{"formula": "C2 Ni1 U2", "sg": "#139", "case": "spin polarization neglected", "xc": "DFT-r2SCAN", "shear modulus μ [GPa]": 44.4, "tensile modulus [GPa]": 123}
{"formula": "InGaCm2O6", "sg": "#14", "xc": "DFT-r2SCAN", "shear modulus μ [GPa]": 72, "tensile modulus [GPa]": 190}